Calculated properties

compound & symmetry & case & theory & remark & highest optical phonon frequency at Γ [1/cm] \\
\hline
NiAl2 & Fm-3m & - & PBEsol & without LO-TO splitting & 317 \\
GdN & Fm-3m & at 4 GPa & PBEsol & without LO-TO splitting & 182 \\